According to transition-state theory on r2SCAN+rVV10, the reaction [C2H3O2]* + Hf(OtBu)4 → OtBu* + [C2H3O2]Hf(OtBu)3* (Hf(OtBu)4 = tetrakis(tert-butoxo)hafnium) at a full inhibitor layer of acetic acid (bound by AcOH + OH* → C2H3O2* + H2O; 6.7 per nm²) on a-HfO2 with an OH site density of 6.7 sites/nm² (lateral cell area 1.19 nm², under 10 Pa of gas) (remark: not checked against measurements; crowded by its periodic images; from a constrained structure, not a true saddle; one patch of a glass that a learned potential made; other bonds change too; with estimated vibrations) has an Arrhenius activation energy Ea with the adsorbed state as initial state, T = 250 °C of 2.16 eV, a log10 of the attempt frequency for reaction from the adsorbed state in s⁻¹ at 250 °C of 13.1, a base-10 logarithm of the unimolecular rate constant from the adsorbed state in s⁻¹ at 250 °C of -7.7 and a log10 of the forward turnover frequency in s⁻¹ at 250 °C, neglecting the reverse reaction of -16.5.

At the transition-state theory on r2SCAN+rVV10 level, the reaction SiCl4 → SiCl3* + Cl* (opening one of the surface's Si-O bonds) on dried non-crystalline SiO2 featuring exposed, strained Si sites and free OH groups at an areal density of 1.4 nm⁻² (lateral cell area 1.45 nm², under 10 Pa of gas) (remark: this method missed its lab check on sticking probabilities; one patch of a glass that a learned potential made; the slab has a lower form) shows an Arrhenius activation energy Ea with the adsorbed state as initial state, T = 250 °C of 0.64 eV, a log10 of the attempt frequency for reaction from the adsorbed state in s⁻¹ at 250 °C of 11.7, a base-10 logarithm of the unimolecular rate constant from the adsorbed state in s⁻¹ at 250 °C of 5.6, a log10 of the rate constant of the reverse reaction in s⁻¹ at 250 °C of -1.8 and a log10 of the forward turnover frequency in s⁻¹ at 250 °C, neglecting the reverse reaction of -1.7.

At the transition-state theory on rev-vdW-DF2//r2SCAN+rVV10 level, the reaction AsH3 → AsH2* + H* on adsorbate-free Si0.5Ge0.5(100) with p(2×2) dimer buckling (lateral cell area 1.22 nm², under 10 Pa of gas) (remark: this method missed its lab check on sticking probabilities; a lower path may exist; one random arrangement of the alloy) shows an Arrhenius activation energy Ea with the adsorbed state as initial state, T = 250 °C of 0.23 eV, a base-10 logarithm of the unimolecular rate constant from the adsorbed state in s⁻¹ at 250 °C of 10.3, a log10 of the rate constant of the reverse reaction in s⁻¹ at 250 °C of 3.2 and a log10 of the forward turnover frequency in s⁻¹ at 250 °C, neglecting the reverse reaction of 4.4.

According to transition-state theory on rev-vdW-DF2//r2SCAN+rVV10, the reaction MoCl5 → MoCl4* + Cl* at a full inhibitor layer of butylphosphonic acid (bound by BuPO3H2 → PC4H10O3* + ½ H2; 5.6 per nm²), less one molecule per cell, on clean TiN (100) facet (lateral cell area 1.78 nm², under 10 Pa of gas) (remark: not checked against measurements; an unconfirmed saddle; each molecule is taken to wait as the bound ion; the adsorbed precursor is ionized, so this holds only at about one per cell; with estimated vibrations) has an Arrhenius activation energy Ea with the adsorbed state as initial state, T = 400 °C of 0.88 eV, a base-10 logarithm of the unimolecular rate constant from the adsorbed state in s⁻¹ at 400 °C of 4.2 and a log10 of the forward turnover frequency in s⁻¹ at 400 °C, neglecting the reverse reaction of -0.2.

According to transition-state theory on optB88-vdW//r2SCAN+rVV10, the reaction MoCl5 → MoCl4* + Cl* at a full inhibitor layer of benzotriazole (bound by benzotriazole → C6H5N3*; 2.0 per nm²), less one molecule per cell, on clean (110) surface of tungsten (lateral cell area 1.48 nm², under 10 Pa of gas) (remark: not checked against measurements; with estimated vibrations) has an Arrhenius activation energy Ea with the adsorbed state as initial state, T = 400 °C of 0.27 eV, a base-10 logarithm of the unimolecular rate constant from the adsorbed state in s⁻¹ at 400 °C of 11.2, a log10 of the rate constant of the reverse reaction in s⁻¹ at 400 °C of 11.5 and a log10 of the forward turnover frequency in s⁻¹ at 400 °C, neglecting the reverse reaction of 4.1.

According to transition-state theory on HSE06-D3(BJ)//r2SCAN+rVV10, the reaction C6H11O* + H2O → C6H12O + OH* at a full inhibitor layer of 3-hexyne (bound by hexyne + H* → C6H11*; 2.8 per nm²) on Cu2O(100) with 5.6 bridging OH per 100 Å² (model for the native oxide on copper) (lateral cell area 1.43 nm², under 10 Pa of gas) (remark: r2SCAN+rVV10 missed its lab check on layers' densities and losses; the adsorbed and transition states count from slightly different forms of the surface; the reference surface relaxed to a lower form) has an Arrhenius activation energy Ea with the adsorbed state as initial state, T = 250 °C of 0.89 eV and a base-10 logarithm of the unimolecular rate constant from the adsorbed state in s⁻¹ at 250 °C of 3.5.

According to transition-state theory on ωB97M-V//r2SCAN+rVV10, the reaction PH2(tBu) → PH(tBu)* + H* (opening one of the surface's Si-Si bonds; PH2(tBu) = (tert-butyl)phosphine) on H-terminated Si(100)-(2×1), one H per surface dimer atom (lateral cell area 1.18 nm², under 10 Pa of gas) (remark: r2SCAN+rVV10 missed its lab check on sticking probabilities) has an Arrhenius activation energy Ea with the adsorbed state as initial state, T = 250 °C of 1.40 eV, a base-10 logarithm of the unimolecular rate constant from the adsorbed state in s⁻¹ at 250 °C of -1.4, a log10 of the rate constant of the reverse reaction in s⁻¹ at 250 °C of -2.3 and a log10 of the forward turnover frequency in s⁻¹ at 250 °C, neglecting the reverse reaction of -10.1.

At the transition-state theory on ωB97M-V//r2SCAN+rVV10 level, the reaction N-H* + Ru(EtCp)2 → N-Ru(EtCp)* + EtCpH (Ru(EtCp)2 = bis(ethylcyclopentadienyl)ruthenium) at a full inhibitor layer of butylamine (bound by BuNH2 → C4H11N*; 1.7 per nm²) on amorphous Si3N4 with surface densities of 4.3 NH2 and 4.3 NH per nm² (lateral cell area 1.16 nm², under 10 Pa of gas) (remark: not checked against measurements; an unconfirmed saddle; its edge-sharing tetrahedra may be unusually reactive; one patch of a glass that a learned potential made; the slab has a lower form; with estimated vibrations) shows an Arrhenius activation energy Ea with the adsorbed state as initial state, T = 250 °C of 3.04 eV, a base-10 logarithm of the unimolecular rate constant from the adsorbed state in s⁻¹ at 250 °C of -16.3, a log10 of the rate constant of the reverse reaction in s⁻¹ at 250 °C of 8.0 and a log10 of the reaction probability per surface collision at 250 °C of -23.2.

According to transition-state theory on rev-vdW-DF2//r2SCAN+rVV10, the reaction O-H* + MoO2Cl2 → O-MoO2Cl* + HCl at a full inhibitor layer of methanesulfonic acid (bound by MeSO3H + OH* → CH3SO3* + H2O; 3.6 per nm²), less one molecule per cell, on a-Al2O3 with an OH site density of 7.2 sites/nm² (lateral cell area 1.11 nm², under 10 Pa of gas) (remark: not checked against measurements; one patch of a glass that a learned potential made; the slab has a lower form; with estimated vibrations) has an Arrhenius activation energy Ea with the adsorbed state as initial state, T = 400 °C of 1.28 eV, a base-10 logarithm of the unimolecular rate constant from the adsorbed state in s⁻¹ at 400 °C of 3.6 and a log10 of the reaction probability per surface collision at 400 °C of -6.2.

At the transition-state theory on r2SCAN+rVV10 level, the reaction Ru(EtCp)2 → C14H17Ru* + H* (by C-H scission; Ru(EtCp)2 = bis(ethylcyclopentadienyl)ruthenium) at a full inhibitor layer of pentanenitrile (bound by BuCN → C5H8N* + ½ H2; 2.5 per nm²) on bare Ru(0001) (1.57 nm² cell, gas at 10 Pa) (remark: not checked against measurements; an unconfirmed saddle; with estimated vibrations) shows an Arrhenius activation energy Ea with the adsorbed state as initial state, T = 250 °C of 0.62 eV, a log10 of the attempt frequency for reaction from the adsorbed state in s⁻¹ at 250 °C of 12.8, a base-10 logarithm of the unimolecular rate constant from the adsorbed state in s⁻¹ at 250 °C of 6.8, a log10 of the rate constant of the reverse reaction in s⁻¹ at 250 °C of 9.7 and a log10 of the reaction probability per surface collision at 250 °C of -3.3.

According to transition-state theory on optB88-vdW//r2SCAN+rVV10, the reaction [C6H6N]* + HfCl4 → Cl* + [C6H6N]HfCl3 at a full inhibitor layer of aniline (bound by aniline + OH* → C6H6N* + H2O; 3.8 per nm²) on native-oxide model for ruthenium consisting of a disordered RuO2 layer on Ru(0001) with 3.8 OH per square nanometre (lateral cell area 1.57 nm², under 10 Pa of gas) (remark: not checked against measurements; from a constrained structure, not a true saddle; its electronic state is in doubt; one patch of a glass that a learned potential made; the products lie above the transition state; with estimated vibrations) has an Arrhenius activation energy Ea with the adsorbed state as initial state, T = 250 °C of 0.98 eV, a base-10 logarithm of the unimolecular rate constant from the adsorbed state in s⁻¹ at 250 °C of 3.7 and a log10 of the reaction probability per surface collision at 250 °C of -10.3.

According to transition-state theory on rev-vdW-DF2//r2SCAN+rVV10, the reaction MoO2Cl2 → MoO2Cl* + Cl* at a full inhibitor layer of aniline (bound by aniline → C6H6N* + H*; 4.5 per nm²) on pristine C54-TiSi2(001) (lateral cell area 1.57 nm², under 10 Pa of gas) (remark: not checked against measurements; from a constrained structure, not a true saddle; the slab has a lower form; the top may be a constrained point on the way into the layer; with estimated vibrations) has an Arrhenius activation energy Ea with the adsorbed state as initial state, T = 400 °C of 0.97 eV, a base-10 logarithm of the unimolecular rate constant from the adsorbed state in s⁻¹ at 400 °C of 4.9 and a log10 of the forward turnover frequency in s⁻¹ at 400 °C, neglecting the reverse reaction of -6.0.

At the transition-state theory on optB88-vdW//r2SCAN+rVV10 level, the reaction O-H* + Ru(tmm)(CO)3 → O-Ru(CO)3(tmm·H)* (Ru(tmm)(CO)3 = tricarbonyl(trimethylenemethane)ruthenium) at a full inhibitor layer of acetylacetone (enol) (bound by Hacac + OH* → C5H7O2* + H2O; 3.1 per nm²), less one molecule per cell, on a-Ta2O5 with an OH site density of 4.7 sites/nm² (lateral cell area 1.27 nm², under 10 Pa of gas) (remark: not checked against measurements; one patch of a glass that a learned potential made; the slab has a lower form; with estimated vibrations) shows an Arrhenius activation energy Ea with the adsorbed state as initial state, T = 250 °C of 1.10 eV, a base-10 logarithm of the unimolecular rate constant from the adsorbed state in s⁻¹ at 250 °C of 1.5, a log10 of the rate constant of the reverse reaction in s⁻¹ at 250 °C of 5.4 and a log10 of the forward turnover frequency in s⁻¹ at 250 °C, neglecting the reverse reaction of -2.6.

At the transition-state theory on HSE06-D3(BJ)//r2SCAN+rVV10 level, the reaction Ru(dmbd)(CO)3 → Ru(dmbd)(CO)2* + CO (Ru(dmbd)(CO)3 = tricarbonyl(2,3-dimethylbutadiene)ruthenium) on w-CoO(0001) with a bridging OH density of 5.7 × 10¹⁴ cm⁻² (Co native oxide model) (lateral cell area 1.40 nm², under 10 Pa of gas) (remark: r2SCAN+rVV10 missed its lab check on sticking probabilities; a lower path may exist) shows an Arrhenius activation energy Ea with the adsorbed state as initial state, T = 250 °C of 1.67 eV, a base-10 logarithm of the unimolecular rate constant from the adsorbed state in s⁻¹ at 250 °C of -4.2, a log10 of the rate constant of the reverse reaction in s⁻¹ at 250 °C of 6.7 and a log10 of the reaction probability per surface collision at 250 °C of -15.5.

At the transition-state theory on ωB97M-V//r2SCAN+rVV10 level, the reaction C4H12NSi* + H2 → C4H13NSi + H* at a full inhibitor layer of bis(dimethylamino)dimethylsilane (bound by SiMe2(NMe2)2 + H* → SiC4H12N* + C2H7N; 2.3 per nm²) on hydroxylated m-ZrO2(-111) with 4.5 bridging OH/nm² (lateral cell area 1.33 nm², under 10 Pa of gas) (remark: r2SCAN+rVV10 missed its lab check on layers' densities and losses; a higher saddle may lie on the way) shows an Arrhenius activation energy Ea with the adsorbed state as initial state, T = 250 °C of 1.90 eV, a base-10 logarithm of the unimolecular rate constant from the adsorbed state in s⁻¹ at 250 °C of -6.8 and a log10 of the reaction probability per surface collision at 250 °C of -20.3.

According to transition-state theory on rev-vdW-DF2//r2SCAN+rVV10, the reaction O-H* + MoCl5 → O-MoCl4* + HCl at a full inhibitor layer of 3-hexyne (bound by hexyne + H* → C6H11*; 2.7 per nm²), less one molecule per cell, on a-TiO2 with an OH site density of 4.1 sites/nm² (lateral cell area 1.46 nm², under 10 Pa of gas) (remark: not checked against measurements; an unconfirmed saddle; its electronic state is in doubt; one patch of a glass that a learned potential made; with estimated vibrations) has an Arrhenius activation energy Ea with the adsorbed state as initial state, T = 400 °C of 1.09 eV, a base-10 logarithm of the unimolecular rate constant from the adsorbed state in s⁻¹ at 400 °C of 5.1, a log10 of the rate constant of the reverse reaction in s⁻¹ at 400 °C of 11.0 and a log10 of the reaction probability per surface collision at 400 °C of -3.4.

At the transition-state theory on rev-vdW-DF2//r2SCAN+rVV10 level, the reaction Ru(tmm)(CO)3 → Ru(tmm)(CO)2* + CO (Ru(tmm)(CO)3 = tricarbonyl(trimethylenemethane)ruthenium) at a full inhibitor layer of (dimethylamino)trimethylsilane (bound by SiMe3(NMe2) + H* → SiC3H9* + C2H7N; 2.7 per nm²), less one molecule per cell, on amorphous WO3 with 4.1 OH per nm² (a model of tungsten's native oxide) (1.46 nm² cell, gas at 10 Pa) (remark: not checked against measurements; an unconfirmed saddle; one patch of a glass that a learned potential made; with estimated vibrations) shows an Arrhenius activation energy Ea with the adsorbed state as initial state, T = 250 °C of 1.71 eV, a base-10 logarithm of the unimolecular rate constant from the adsorbed state in s⁻¹ at 250 °C of -2.6, a log10 of the rate constant of the reverse reaction in s⁻¹ at 250 °C of 10.3 and a log10 of the reaction probability per surface collision at 250 °C of -15.1.

At the transition-state theory on rev-vdW-DF2//r2SCAN+rVV10 level, the reaction HfCl4 → HfCl3* + Cl* at a full inhibitor layer of diethyl sulfide (bound by Et2S → C4H9S* + ½ H2; 2.7 per nm²), less one molecule per cell, on bare Cu(111) (1.48 nm² cell, gas at 10 Pa) (remark: not checked against measurements; the inhibitors move aside, over an unknown barrier; with estimated vibrations) shows an Arrhenius activation energy Ea with the adsorbed state as initial state, T = 250 °C of 0.26 eV, a base-10 logarithm of the unimolecular rate constant from the adsorbed state in s⁻¹ at 250 °C of 10.6, a log10 of the rate constant of the reverse reaction in s⁻¹ at 250 °C of 11.4 and a log10 of the forward turnover frequency in s⁻¹ at 250 °C, neglecting the reverse reaction of 4.1.

According to transition-state theory on rev-vdW-DF2//r2SCAN+rVV10, the reaction Ru(EtCp)2 → C14H17Ru* + H* (by C-H scission; Ru(EtCp)2 = bis(ethylcyclopentadienyl)ruthenium) at a full inhibitor layer of pyridine (bound by pyridine → C5H4N* + ½ H2; 4.6 per nm²), less one molecule per cell, on clean (110) surface of molybdenum (lateral cell area 1.54 nm², under 10 Pa of gas) (remark: not checked against measurements; the inhibitors move aside, over an unknown barrier; with estimated vibrations) has an Arrhenius activation energy Ea with the adsorbed state as initial state, T = 250 °C of 0.79 eV, a base-10 logarithm of the unimolecular rate constant from the adsorbed state in s⁻¹ at 250 °C of 5.3, a log10 of the rate constant of the reverse reaction in s⁻¹ at 250 °C of 3.9 and a log10 of the reaction probability per surface collision at 250 °C of -6.3.

According to transition-state theory on HSE06-D3(BJ)//r2SCAN+rVV10, the reaction Si-H* + MoOCl4 → Si-(MoOCl4·H)* on 4H-SiC(0001):H (one Si–H bond per topmost Si) (lateral cell area 0.98 nm², under 10 Pa of gas) (remark: r2SCAN+rVV10 missed its lab check on sticking probabilities; an electron probably moves on adsorption; on the hexagonally stacked one of this polytype's two terraces) has an Arrhenius activation energy Ea with the adsorbed state as initial state, T = 250 °C of 1.47 eV, a base-10 logarithm of the unimolecular rate constant from the adsorbed state in s⁻¹ at 250 °C of -2.6 and a log10 of the forward turnover frequency in s⁻¹ at 250 °C, neglecting the reverse reaction of -9.8.